Simulation summary

compound, space group, method, remark, result
NaMnTiBr6, "P312, No. 149", r2SCAN+U+rVV10, the magnetic order is undecided, largest atomic moment 4.55 μB; magnetisation 0.00 T; lead of parallel spins over the best other order -0.2 meV per magnetic atom
SiB2O5, "P2_1, No. 4", GGA-PBE, -, density 2.69 g/cm³; energy above competing phases 85 meV/atom; cohesive energy 6.52 eV/atom